DFT results

1. C₂H₄* on Rh(211), surface cell area 1.07 nm²: optB88-vdW//rev-vdW-DF2 E_ads per adsorbate at 0.9 nm⁻² (average, negative = bound) -1.56 eV, E_ads per adsorbate at 1.9 nm⁻² (average, negative = bound) -1.57 eV, E_ads per adsorbate at 2.8 nm⁻² (average, negative = bound) -1.57 eV, E_ads per adsorbate at 3.7 nm⁻² (average, negative = bound) -1.43 eV, E_ads per adsorbate at 4.7 nm⁻² (average, negative = bound) -1.33 eV, E_ads per adsorbate at 5.6 nm⁻² (average, negative = bound) -1.25 eV
2. Ir(211) surface with adsorbed 1,3-cyclohexadiene, 1.82 nm² cell, chd: 1,3-cyclohexadiene: RPBE//rev-vdW-DF2 (remark: not checked against measurements; a forced packing, past saturation) E_ads per adsorbate at 4.4 nm⁻² (average, negative = bound) 0.82 eV
3. an adlayer of CH3 on N/Ti-terminated TiN(100), 1.07 nm² cell: r²SCAN+rVV10//rev-vdW-DF2 (remark: not checked against measurements; the surface itself rearranges; a forced packing, past saturation) E_ads per adsorbate at 11.2 nm⁻² (average, negative = bound) -1.15 eV, E_ads per adsorbate at 12.1 nm⁻² (average, negative = bound) -0.54 eV
4. an adlayer of cod on Ru(0001), 1.02 nm² cell, cod: 1,5-cyclooctadiene: optB88-vdW//rev-vdW-DF2 (remark: not checked against measurements) E_ads per adsorbate at 1.0 nm⁻² (average, negative = bound) -2.04 eV, E_ads per adsorbate at 2.0 nm⁻² (average, negative = bound) -1.74 eV, E_ads per adsorbate at 2.9 nm⁻² (average, negative = bound) -1.62 eV, E_ads per adsorbate at 3.9 nm⁻² (average, negative = bound) -1.16 eV
5. an adlayer of PF3 on Mo(110), 1.12 nm² cell: RPBE//rev-vdW-DF2 (remark: at best metastable in rev-vdW-DF2; a forced packing, past saturation) E_ads per adsorbate at 7.1 nm⁻² (average, negative = bound) 0.31 eV
6. overlayer of CO species on the NiSi(010) slab terminated by both Ni and Si atoms (bulk axes b < a < c), surface cell area 1.16 nm²: optB88-vdW//rev-vdW-DF2 (remark: not checked against measurements) E_ads per adsorbate at 12.1 nm⁻² (average, negative = bound) -0.92 eV, E_ads per adsorbate at 13.9 nm⁻² (average, negative = bound) -0.79 eV
7. CH₃ adlayer on the Al-terminated Al₃Ta (110) facet, surface cell area 1.4 nm²: rev-vdW-DF2 (remark: not checked against measurements) E_ads per adsorbate at 0.7 nm⁻² (average, negative = bound) -2.13 eV, E_ads per adsorbate at 2.9 nm⁻² (average, negative = bound) -2.06 eV, E_ads per adsorbate at 4.3 nm⁻² (average, negative = bound) -2.02 eV, E_ads per adsorbate at 5.7 nm⁻² (average, negative = bound) -1.96 eV, E_ads per adsorbate at 7.2 nm⁻² (average, negative = bound) -1.90 eV, E_ads per adsorbate at 8.6 nm⁻² (average, negative = bound) -1.81 eV
8. surface-bound C₆H₆ on the Si-terminated (112) plane of tetragonal-phase MoSi₂, surface cell area 1.24 nm²: optB88-vdW//rev-vdW-DF2 (remark: not checked against measurements; the surface itself rearranges; at best metastable in rev-vdW-DF2; a forced packing, past saturation; lies above a mixture of thinner and denser layers in rev-vdW-DF2) E_ads per adsorbate at 2.4 nm⁻² (average, negative = bound) 0.73 eV
9. CO adsorbed on IrSi(011) with Si termination (axes b < a < c), surface cell area 1.57 nm²: RPBE//rev-vdW-DF2 (remark: not checked against measurements; lies above a mixture of thinner and denser layers in rev-vdW-DF2) E_ads per adsorbate at 6.4 nm⁻² (average, negative = bound) -0.88 eV, E_ads per adsorbate at 7.6 nm⁻² (average, negative = bound) -0.76 eV
10. AlCl(ads) on IrAl(110), mixed Al–Ir termination, surface cell area 1.02 nm²: r²SCAN+rVV10//rev-vdW-DF2 (remark: not checked against measurements) E_ads per adsorbate at 1.0 nm⁻² (average, negative = bound) -3.93 eV, E_ads per adsorbate at 2.9 nm⁻² (average, negative = bound) -3.90 eV, E_ads per adsorbate at 3.9 nm⁻² (average, negative = bound) -3.91 eV, E_ads per adsorbate at 4.9 nm⁻² (average, negative = bound) -3.88 eV, E_ads per adsorbate at 5.9 nm⁻² (average, negative = bound) -3.85 eV, E_ads per adsorbate at 6.8 nm⁻² (average, negative = bound) -3.78 eV
11. an adlayer of CH3 on W(110), 1.14 nm² cell: r²SCAN+rVV10//rev-vdW-DF2 (remark: lies above a mixture of thinner and denser layers in rev-vdW-DF2) E_ads per adsorbate at 11.4 nm⁻² (average, negative = bound) -1.78 eV
12. an adlayer of NH3 on Si-terminated TiSi(210) (axes b < c < a), 0.97 nm² cell: r²SCAN+rVV10//rev-vdW-DF2 (remark: not checked against measurements) E_ads per adsorbate at 1.0 nm⁻² (average, negative = bound) -1.30 eV, E_ads per adsorbate at 2.1 nm⁻² (average, negative = bound) -1.21 eV, E_ads per adsorbate at 3.1 nm⁻² (average, negative = bound) -1.14 eV, E_ads per adsorbate at 4.1 nm⁻² (average, negative = bound) -1.08 eV, E_ads per adsorbate at 5.1 nm⁻² (average, negative = bound) -0.89 eV, E_ads per adsorbate at 6.2 nm⁻² (average, negative = bound) -0.76 eV
13. an adlayer of vtms on Cu(111), 0.9 nm² cell, vtms: vinyltrimethylsilane, SiC5H12: r²SCAN+rVV10//rev-vdW-DF2 (remark: not checked against measurements) E_ads per adsorbate at 1.1 nm⁻² (average, negative = bound) -0.91 eV, E_ads per adsorbate at 2.2 nm⁻² (average, negative = bound) -0.88 eV
14. adlayer of iPr-dad on Ni-terminated δ-Ni2Si(100) (axes b < a < c), 1.57 nm² cell, iPr-dad: 1,4-diisopropyl-1,4-diazabutadiene: rev-vdW-DF2 (remark: not checked against measurements; the surface itself rearranges) E_ads per adsorbate at 1.9 nm⁻² (average, negative = bound) -2.10 eV
15. CH₃(ads) on Al₃Sc(111), mixed Al–Sc termination, surface cell area 1.16 nm²: optB88-vdW//rev-vdW-DF2 (remark: not checked against measurements) E_ads per adsorbate at 0.9 nm⁻² (average, negative = bound) -2.14 eV, E_ads per adsorbate at 3.4 nm⁻² (average, negative = bound) -2.17 eV, E_ads per adsorbate at 5.2 nm⁻² (average, negative = bound) -2.09 eV, E_ads per adsorbate at 6.9 nm⁻² (average, negative = bound) -2.05 eV, E_ads per adsorbate at 8.6 nm⁻² (average, negative = bound) -1.93 eV, E_ads per adsorbate at 10.3 nm⁻² (average, negative = bound) -1.86 eV
16. Zn adatom overlayer on Co(0001), surface cell area 0.85 nm²: r²SCAN+rVV10//rev-vdW-DF2 (remark: not checked against measurements; its magnetic state may differ from rev-vdW-DF2's) E_ads per adsorbate at 11.8 nm⁻² (average, negative = bound) -2.01 eV, E_ads per adsorbate at 14.1 nm⁻² (average, negative = bound) -2.04 eV, E_ads per adsorbate at 16.5 nm⁻² (average, negative = bound) -2.09 eV, E_ads per adsorbate at 18.8 nm⁻² (average, negative = bound) -2.18 eV